Relaxed structures from a DFT study of these cases:
- interstitial Cu in Ni2Al3 (P-3m1)
- Cu on Al's site in Ni2Al3 (P-3m1)
- Cu on Ni's site in Ni2Al3 (P-3m1)

They can include metastable forms and reference structures, such as a clean host or a free molecule. Learned potentials proposed many of the starting structures, and made any amorphous part.

A periodic cell (Al108CuNi72), relaxed in r2SCAN:
181
Lattice="0 0 14.5981 0 13.878 4.866 -12.0187 6.939 -4.866" pbc="T T T"
Al -8.006 4.622 -3.159
Al -9.957 8.115 -3.178
Ni -12.016 6.937 -2.431
Al -9.961 5.751 -1.691
Al -11.97 9.329 -1.704
Ni -2.012 1.161 -0.738
Ni -8.008 4.624 -0.709
Ni -4.006 4.624 -0.71
Ni -10.05 8.076 -0.726
Ni -6.009 8.098 -0.709
Ni -8.011 11.564 -0.707
Ni -10.017 15.035 -0.711
Al -6.008 3.469 0.003
Al -8.01 6.943 0
Al -4.007 6.94 -0.001
Al -10.01 10.408 0.011
Al -12.017 13.88 -0.002
Al -8.014 13.878 0
Al -11.994 6.925 0.127
Ni -4.008 2.314 0.714
Ni -9.995 5.77 0.731
Ni -6.01 5.782 0.711
Ni -8.013 9.251 0.712
Ni -10.018 12.722 0.712
Al -2.05 1.184 1.661
Al -8.003 4.621 1.718
Al -4.004 4.639 1.71
Al -0.004 4.64 1.705
Al -10.002 8.1 1.715
Al -6.009 8.092 1.712
Al -2.004 8.097 1.711
Al -12.015 11.579 1.718
Al -8.014 11.567 1.712
Al -4.006 11.566 1.711
Al -10.014 15.035 1.712
Al -6.01 15.034 1.71
Al -12.006 18.444 1.689
Al -4.051 2.339 3.149
Al -10.015 5.782 3.16
Al -6.01 5.783 3.157
Al -2.006 5.786 3.158
Al -12.016 9.255 3.159
Al -8.011 9.253 3.156
Al -4.003 9.252 3.155
Al -10.013 12.723 3.158
Al -6.009 12.725 3.155
Al -8.011 16.188 3.155
Cu -1.98 1.143 4.144
Ni 0.001 11.555 4.138
Ni -8.014 4.627 4.158
Ni -4.008 4.624 4.158
Ni -0.002 4.627 4.156
Ni -10.016 8.097 4.153
Ni -6.009 8.099 4.153
Ni -2.002 8.099 4.157
Ni -8.009 11.566 4.153
Ni -4.006 11.566 4.155
Ni -10.018 15.033 4.157
Ni -6.007 15.035 4.156
Al -6.016 3.473 4.872
Al -2.007 3.502 4.919
Al -8.011 6.94 4.866
Al -4.008 6.942 4.864
Al -10.014 10.411 4.867
Al -6.012 10.407 4.867
Al -2.006 10.412 4.868
Al -8.014 13.878 4.865
Al -4.007 13.874 4.861
Al -10.018 17.344 4.866
Ni -4.006 2.313 5.575
Ni -0.009 2.321 5.586
Ni -10.015 5.782 5.577
Ni -6.008 5.783 5.58
Ni -2.002 5.799 5.582
Ni 0.001 9.25 5.577
Ni -8.014 9.252 5.576
Ni -4.009 9.255 5.576
Ni -10.018 12.724 5.58
Ni -6.011 12.719 5.576
Ni -1.97 12.741 5.595
Ni -8.012 16.192 5.577
Al -2.011 1.161 6.611
Al -8.014 4.627 6.577
Al -4.01 4.636 6.581
Al -10.017 8.096 6.572
Al -6.009 8.097 6.576
Al -2.006 8.1 6.58
Al -8.014 11.565 6.577
Al -4.02 11.562 6.571
Al -10.013 15.036 6.578
Al -6.02 15.026 6.576
Al -12.016 18.49 6.581
Al -4.011 2.316 8.022
Al -10.008 5.778 8.016
Al -6.013 5.788 8.022
Al -2.004 5.785 8.024
Al -0.001 9.248 8.026
Al -12.018 9.261 8.018
Al -8.009 9.255 8.016
Al -4.006 9.251 8.022
Al -2.046 12.641 8.028
Al -10.014 12.719 8.021
Al -6.014 12.722 8.024
Al -8.013 16.191 8.024
Ni -2.004 1.157 9.028
Ni -8.013 4.626 9.02
Ni -4.01 4.627 9.019
Ni 0 4.626 9.022
Ni -10.006 8.1 9.004
Ni -6.011 8.097 9.022
Ni -2.002 8.095 9.025
Ni -8.014 11.562 9.023
Ni -4.008 11.567 9.022
Ni 0 11.604 9.006
Ni -10.018 15.032 9.019
Ni -6.008 15.038 9.024
Al -12.017 6.938 9.634
Al 0 0 9.731
Al -6.009 3.469 9.735
Al -2.005 3.473 9.732
Al -8.01 6.935 9.728
Al -4.007 6.94 9.732
Al 0 6.938 9.73
Al -10.02 10.409 9.734
Al -6.01 10.407 9.73
Al -2 10.404 9.743
Al -8.016 13.878 9.73
Al -10.016 17.346 9.732
Al -4.037 13.865 9.785
Ni -4.007 2.314 10.442
Ni 0 2.314 10.444
Ni -6.008 5.78 10.442
Ni -2.002 5.786 10.446
Ni -8.01 9.252 10.443
Ni -4.007 9.254 10.444
Ni 0 9.253 10.444
Ni -10.019 12.723 10.442
Ni -6.023 12.713 10.448
Ni -8.012 16.19 10.446
Ni -10.042 5.798 10.454
Ni -2.014 12.726 10.452
Al -2.003 1.156 11.439
Al -4.006 4.627 11.442
Al -0.001 4.626 11.443
Al -6.008 8.094 11.444
Al -2.006 8.096 11.444
Al -8.018 11.565 11.446
Al -10.016 15.033 11.442
Al -6.02 15.033 11.447
Al -4.016 11.555 11.45
Al -4.012 2.316 12.883
Al -6.006 5.783 12.887
Al -2.006 5.78 12.887
Al -4.006 9.249 12.89
Al -8.01 9.255 12.892
Al 0 9.25 12.888
Al -10.015 12.722 12.888
Al -6.012 12.721 12.89
Al -2.004 12.718 12.891
Al -8.019 16.191 12.888
Ni -0.001 4.625 13.887
Ni -2.002 8.092 13.885
Ni -4.006 11.565 13.888
Ni -0.001 11.564 13.885
Ni -6.012 15.037 13.885
Al -2 3.472 14.593
Al 0 6.942 14.599
Al -6.008 10.409 14.596
Al -2.005 10.406 14.599
Al -4.01 13.878 14.598
Al -10.011 17.348 14.594
Ni -0.001 2.274 15.327
Ni -2.002 5.786 15.309
Ni -4.009 9.253 15.312
Ni -0.001 9.253 15.308
Ni -6.012 12.719 15.312
Ni -2.004 12.721 15.31
Ni -8.01 16.191 15.308
Al -0.001 11.566 16.304
Al -0.001 9.247 17.748
Al -2.011 12.716 17.75
